an Al/Cu-terminated θ-CuAl2(101) slab with adsorbed CH3O (1.41 nm² cell) was studied in rev-vdW-DF2 (remark: not checked against measurements; lies above a mixture of thinner and denser layers in rev-vdW-DF2), where its average formation energy ΔE_form per adsorbed species at 2.8 adsorbates/nm², with gaseous CH4, H2O and H2 as references equals -0.16 eV.